DFT results

Calculations on monoclinic Fe4CoSe8 [C2/m, monoclinic] with DFT (PBEsol) yield a density of states within about 0.4 eV of the Fermi level of 0.810 states/eV per atom, a spin polarisation near the Fermi level of 5.20 % and a largest spin moment on one atom of 1.126 μB.